According to HSE06, a neutral O$_{\mathrm{i}}$ center in TaZn$_7$ [Fm$\bar{3}$m] (supercell size: 32 atoms, chemical potential limit: Ta-rich) (remark: doubtful: it includes the strain energy of another functional's geometry) has a defect formation enthalpy ΔH$_f$ of 0.6 eV.

According to PET-OMat-S (machine-learned potential), Ba2CdAsP [Ima2] has a transverse wave speed c$_T$ in a polycrystalline solid of 1.714 km/s and a Debye temperature (elastic) of 179.1 K.

According to r²SCAN, Ti$_6$O(010) [Cmmm] (4.1 Å slab) has a near-Fermi-level density of states (DOS, window half-width ≈ 0.2 eV) of 1.425 states/eV per atom.

According to r2SCAN+D3(BJ), a Bi$_{\mathrm{Ga}}$ center (site 1 of 2) in 2H epsilon-gallium selenide (25% Bi doping) has a lattice constant a of 3.767 angstrom, a lattice parameter c of 16.50 angstrom, an average nearest-neighbor distance at the 4-coordinate dopant site of 2.933 angstrom and a relative variation of the volume per atom of 3.374 %.

According to HSE06, a thin (001)-oriented layer of NiPt (around 8 angstroms thick, outermost nickel swapped out for ruthenium) (remark: doubtful: the cells may be in different spin or electronic states, so their differences needn't come from the stated change) has a workfunction of 5.3 eV.

At the r²SCAN level, In substituting for Pd (next to 3 Al and 8 Mg) in Mg4Pd2GaAl [P-6m2] (1 in 8) shows a lattice constant a of 4.433 angstrom, a lattice parameter c of 8.635 angstrom, an average nearest-neighbor distance at the 11-coordinate dopant site of 2.932 angstrom and a relative variation of the volume per atom of 2.153 %.

According to r²SCAN, a W$_{\mathrm{Ti}}$ center in Ti$_6$N [C2/m] (1 in every 24 substituted) has a lattice constant a of 5.108 angstrom, a cell parameter along the b axis of 8.837 angstrom, a lattice parameter c of 4.743 angstrom, a mean distance between the dopant and the closest atom of 2.079 angstrom and a relative variation of the volume per atom of -0.596 %.

At the rMS-RPBEl level, ordered PdSe$_{1.75}$S$_{0.25}$ [P3m1] shows a near-Fermi-level density of states (DOS, window half-width ≈ 0.4 eV) of 0.365 states/eV per atom.

At the rVV10 level, a sheet of V2O5 [P21/c] (2 layers) shows a cleavage energy of 0.4 J/m2.

According to PBEsol+DMFT, AgSnZnMnSe$_4$ [C2] has a long-time d-shell moment in the paramagnet (maximum over sites) of 4.294 μB and a maximum instantaneous local moment of a d shell of 4.356 μB.

According to PBEsol+DMFT, BaPtMnGa [Cm] has a computed energy gap of 0.0 eV.

At the r²SCAN level, HfZr$_2$N$_3$ [P$\bar{6}$m2] shows a near-Fermi-level density of states (DOS, window half-width ≈ 0.4 eV) of 0.236 states/eV per atom.

According to HSE06, a neutral Se$_{\mathrm{i}}$ center in Mg$_2$Pb$_5$S$_4$Se$_3$ [R3m] (relative to the pure elements, supercell of 42 atoms) has a defect formation enthalpy ΔH$_f$ of 1.5 eV.

At the GGA-PBEsol level, TaIrAl(10$\bar{1}$0) [P$\bar{6}$2m] (6.4 Å slab) shows a surface energy of 2.8 J/m2.

According to HSE06, Pd$_6$Au$_5$Ag(001) [P2/m] (6.9 Å slab) has a near-Fermi-level density of states (DOS, window half-width ≈ 0.2 eV) of 0.424 states/eV per atom.

According to r²SCAN, a neutral V$_{\mathrm{P}}$ center (site 2 of 3) in ordered InP$_{0.5}$As$_{0.5}$ [Pmm2] (32 atoms/cell) (remark: doubtful: the moment doesn't fit the electron count, so bands are partly filled on this k-mesh) has a net spin magnetisation per cell of 0.778 μB and a maximum spin magnetic moment on a single atom of 0.103 μB.

According to r²SCAN, V$_4$WIr$_5$(101) [P4/mmm] (10.8 Å slab) (remark: doubtful: the cells may differ in a second way, such as a distortion that only some of them made, so their differences needn't come from the stated change) has a near-Fermi-level density of states (DOS, window half-width ≈ 0.2 eV) of 0.862 states/eV per atom.

At the SOGGA11 level, a Cd$_{\mathrm{In}}$ center in MgAg$_2$InF$_7$ weberite (1 in every 4 substituted) shows a net spin magnetisation per cell of 1 μB and a maximum spin magnetic moment on a single atom of 0.296 μB.

According to HSE06, a neutral V$_{\mathrm{Ir}}$ center (next to 10 Ir and 2 Nb) in NbIr$_7$ [Fm$\bar{3}$m] (supercell size: 32 atoms, chemical potential limit: Nb-rich) (remark: doubtful: it includes the strain energy of another functional's geometry) has a defect formation enthalpy ΔH$_f$ of 2.4 eV.

According to HSE06, a Co$_{\mathrm{Ru}}$ center in NaBa$_3$RuO$_6$ [R$\bar{3}$c] (1 in every 4 substituted) (remark: not the ground state) has a computed largest gap near E$_F$ of 1.938 eV, a computed electronic gap between occupied and empty levels of 1.938 eV, a net spin magnetisation per cell of 11 μB and a maximum spin magnetic moment on a single atom of 1.951 μB.

According to HSE06, Ta substituting for Zr in CaZrCu2 [P4/mmm] (1 in 8) (remark: doubtful: it includes the strain energy of another functional's geometry) has a ΔE$_{sub}$ of 1.1 eV.

At the r²SCAN level, a Mg$_{\mathrm{Si}}$ center in Si$_2$CN$_4$ [Pc] (1 in every 8 substituted) shows a net spin magnetisation per cell of 2 μB and a maximum spin magnetic moment on a single atom of 0.308 μB.

At the r2SCAN+D3(BJ) level, a two-dimensional crystal of Ti$_2$TeSe$_6$ [C2/m] (N = 2 layers) shows a CBM depth below vacuum of 5.3 eV.

At the r²SCAN level, P substituting for O (site 1 of 9) in US2O9 [P-1] (1 in 18) shows a net spin magnetisation per cell of 1 μB and a maximum spin magnetic moment on a single atom of 0.389 μB.

At the HSE06 level, a Zn$_{\mathrm{Cd}}$ center (4-fold site) in Cd$_2$OS [Pnma] (1 in every 16 substituted) (remark: doubtful: it includes the strain energy of another functional's geometry) shows a ΔE$_{sub}$ of -0.7 eV.

At the HSE06 level, a Ru$_{\mathrm{Pd}}$ center in PdAl [P2$_1$3] (1 in every 16 substituted) shows a ΔE$_{sub}$ of 1.1 eV.

According to GGA-PBEsol, a Zn$_{\mathrm{Mn}}$ center in MnFePd$_3$Ni$_3$ [P4mm] (1 in every 4 substituted) has a near-Fermi-level density of states (DOS, window half-width ≈ 0.4 eV) of 0.772 states/eV per atom, a spin polarization near the Fermi level of -29.88 %, a net spin magnetisation per cell of 33.48 μB and a maximum spin magnetic moment on a single atom of 3.676 μB.

At the MS0 level, Ag$_2$InGaSeTe$_3$ [P1] shows a harmonic average of the effective mass of holes over crystal directions of 0.120 m_0 and an excess enthalpy over a mechanical mixture of C2 Ag$_2$Ga$_2$SeTe$_3$ and C2 Ag$_2$In$_2$SeTe$_3$ of 1.869 meV per atom.

At the GGA-PBEsol level, a thin (010)-oriented layer of WPt$_2$ (around 8 angstroms thick, outermost platinum swapped out for palladium) shows a near-Fermi-level density of states (DOS, window half-width ≈ 0.2 eV) of 0.972 states/eV per atom.

At the r²SCAN level, a neutral Al-on-Zr antisite in Hf2ZrAl [P4/mmm] (32-atom cell) shows an average outward relaxation of the first-neighbor shell around the defect of -0.043 angstrom and a maximum atomic displacement in the host lattice of 0.089 angstrom.

At the HSE06 level, Y$_4$ZnGa$_3$ [Pmm2] shows a near-Fermi-level density of states (DOS, window half-width ≈ 0.4 eV) of 0.637 states/eV per atom.

According to r²SCAN, the (110) surface of RuIr4 [I4/m] (8.5 Å film) has a workfunction of 5.1 eV.